Compound & Symmetry & Case & observed & Functional & Remark & γ$_{surf}$ [J m⁻²] \\
\hline
NaPt3B & P6/mmm & (10-13) surface & - & PBEsol & - & 1.7 \\
Ti$_{2}$FeRu$_{4}$RhB$_{2}$(201) & #10 & - & - & r2SCAN & - & 2.7 \\
Pd$_{13}$Sn$_{2}$(02$\bar{3}$) & #2 & - & - & RPBE & - & 1.0 \\
imiterite (Ag2HgS2) & P21/c & (001) surface & - & r2SCAN+rVV10 & perhaps lowered by a distortion & 0.5 \\
Rb$_{2}$TaNiSe$_{4}$(001) & #15 & - & - & r2SCAN+rVV10 & - & 0.2 \\
TaW7 & Im-3m & (310) surface & - & r2SCAN & - & 4.0 \\
Ag$_{2}$ZnIn$_{2}$S$_{5}$(010) & #8 & - & - & r2SCAN+rVV10 & - & 0.6 \\
Mo$_{3}$PdPtN(312) & #198 & - & - & r2SCAN & - & 2.7 \\
Ni3B & Pnma & (120) surface, no spin & - & r2SCAN & - & 2.7 \\
Ba$_{3}$Zn$_{2}$Ga(010) & #15 & - & - & r2SCAN & - & 0.4 \\
BaV$_{3}$O$_{8}$(10$\bar{1}$) & #11 & - & - & r2SCAN+U+rVV10 & - & 0.7 \\
O3-NaCrO2 & R-3m & (10-17) surface & - & r2SCAN+U & - & 1.2 \\
HfTa2Te6 & P-31m & (0001) surface & - & r2SCAN+rVV10 & - & 0.2 \\
Cu$_{8}$ScIn$_{7}$Se$_{8}$S$_{8}$(100) & #5 & - & - & r2SCAN & - & 0.5 \\
La7ScTa8O8N16 & P1 & (010) surface & - & r2SCAN & may be polar & 1.5 \\
Ta$_{2}$CSe$_{2}$(10$\bar{1}$2) & #156 & - & - & vdW-DF-cx & - & 1.4 \\
ZrRh$_{2}$Cu(100) & #123 & - & - & r2SCAN & - & 2.2 \\
sulvanite Cu$_{3}$VS$_{4}$(100) & #215 & - & - & r2SCAN & may be polar & 0.7 \\
Hf$_{2}$CoCuSn$_{2}$(01$\bar{1}$2) & #156 & spin-unpolarized & - & r2SCAN & - & 1.7 \\
K3Ge(OH)S3·H2O & P-1 & (11-1) surface & - & r2SCAN+rVV10 & perhaps lowered by a distortion & 0.3 \\
In$_{3}$AsTe$_{3}$(310) & #8 & - & - & r2SCAN+rVV10 & - & 0.5 \\
Ba$_{3}$SrRu$_{2}$O$_{9}$(11$\bar{3}$) & #15 & - & - & r2SCAN+rVV10 & perhaps lowered by a distortion & 1.2 \\
LiPdCd$_{3}$(001) & #63 & - & - & r2SCAN & - & 0.8 \\
Pb(211) & #225 & - & Pb (Fm-3m): mean surface energy 0.62 J/m² (high temperature, near melting point) & r2SCAN+rVV10 & - & 0.5 \\
YBiTe3 & R3m & (01-18) surface & - & r2SCAN+rVV10 & - & 0.5 \\
sulvanite-type Cu$_{3}$VSe$_{4}$(111) & - & - & - & r2SCAN & may be polar & 0.6 \\
Zr$_{2}$Ga$_{3}$(111) & #43 & - & - & PBEsol & - & 1.9 \\
Mg$_{7}$Pt$_{2}$Au$_{2}$(001) & #139 & - & - & r2SCAN & - & 0.8 \\
Y$_{3}$BCl$_{3}$(110) & #214 & - & - & r2SCAN & - & 0.6 \\
Ta$_{2}$Be$_{3}$Al(0001) & #194 & - & - & r2SCAN & - & 2.6 \\
Ti$_{3}$Zn$_{2}$Ga(131) & #65 & - & - & r2SCAN & - & 1.9 \\
AgSn$_{2}$As$_{3}$(021) & #9 & - & - & r2SCAN & - & 0.5 \\